SiGe3C4 [P-43m] / PET-OMAD-S+D3(BJ) (machine-learned potential) / energy of mixing ΔE_mix (reference states: SiC and GeC, both in space group F4̄3m): 10.40 meV atom⁻¹